Simulation summary

| crystal | symmetry | case | functional | compression modulus [GPa] |
|---|---|---|---|---|
| GaNiSe2 | P-4m2 | - | DFT-PBEsol | 75 |
| Co8TaTiW2 | P3m1 | - | MACE-MPA-0 (machine-learned potential) | 210 |
| CsCl-type AlPd | - | at the lattice parameters of PdGa | PET-OMAD-S (machine-learned potential) | 140 |
| Fr2PdF6 | Fm-3m | - | DFT (r2SCAN) | 18 |
| CaPtN | P42/mmc | - | DFT (r2SCAN) | 117 |
| Fe3Mn8Nb | P3m1 | - | SevenNet-0 (machine-learned potential) | 112 |
| BiNSc3 | Pm-3m | - | DFT (r2SCAN) | 107 |
| Bi2CoIn2Ni | R3m | - | MACE-MPA-0 (machine-learned potential) | 65 |
| CuNiY | Pmma | - | DFT-PBEsol | 98 |
| C4TaTi3 | Pm-3m | - | PET-MAD-S 1.6 (machine-learned potential) | 247 |
| AsCl2SbTe2 | Cm | - | rVV10 | 30 |
| AgNi2SbTe4 | I-42m | - | DFT (r2SCAN) | 55 |